Au2Zn2Sn (I4/mmm), wavelength: 633, thickness: 10 | DFT-PBEsol | mean absorption of a small sphere in water from 400 to 700 nm 11.2 μm² per μm³ | mean absorption of a small sphere in water from 700 to 1350 nm 2.2 μm² per μm³ | mean ε2 of the transitions between bands from 800 to 2500 nm 59.4
Lu2IrPd (Fm-3m, cubic), wavelength: 633, thickness: 10 | DFT-PBEsol | mean absorption of a small sphere in water from 400 to 700 nm 23.8 μm² per μm³ | mean absorption of a small sphere in water from 700 to 1350 nm 5.9 μm² per μm³ | mean ε2 of the transitions between bands from 800 to 2500 nm 25.6